At the r2SCAN+rVV10 level, the perovskite polymorph of SrTiO3 ((110) film at +3% biaxial strain, space group Cc, pseudocubic axes a ≤ b) (remark: not checked against measurements; omits the quantum motion that keeps real SrTiO3 non-polar) shows a mean polar displacement of Ti along a of 0.081 Å, a mean polar displacement of Ti along b of 0.081 Å and a mean polar displacement of Ti along c of 0.136 Å.
According to DFT (LDA), rutile TiO2 codoped with 1 Er_Ti and 1 Ta_Ti per 8 f.u. (energetically most favorable arrangement found, stress-free monoclinic cell (Cm), referred to ideal rutile axes with a ≤ b) (remark: not checked against measurements; undoped rutile TiO2 comes out much too soft; includes local shifts around the defects) has a mean polar displacement of Ti along a of 0.027 Å, a mean polar displacement of Ti along b of 0.027 Å and a mean polar displacement of Ti along c of 0.001 Å.